Calculated properties

Ti2MoN3 (Immm, No. 71) by MACE-MPA-0 (machine-learned potential) (remark: without LO-TO splitting) → top optical phonon 488 cm⁻¹